DFT results

[HSE] Si vacancy near the interface of pseudomorphic Si0.75Ge0.25 on Si(001), 0.7 Å from interface 1 into the Si, bonded to 4 Si atoms (remark: one site in one model; one charge is only metastable; a nearby site is lower; a lower state of another sort isn't counted; this method missed its lab check): vertical transition level relative to the valence band maximum of Si0.75Ge0.25, q = +2 → +1 = -0.06 eV, E_rel (q: +2 → +1, after the vertical transition) = 0.16 eV, configuration coordinate displacement ΔQ for the +2/+1 transition = 4.6 amu^½ Å
[DFT-LDA] 5-layer stack of BN in Ab Ca Ab Bc Cb stacking, bottom-up stacking notation, uppercase anions (remark: not checked against measurements): out-of-plane distance between the interfacial atomic planes of layers 1 and 2 from the bottom = 3.223 Å, out-of-plane distance between the interfacial atomic planes of layers 2 and 3 from the bottom = 3.229 Å, out-of-plane distance between the interfacial atomic planes of layers 3 and 4 from the bottom = 3.234 Å, out-of-plane distance between the interfacial atomic planes of layers 4 and 5 from the bottom = 3.253 Å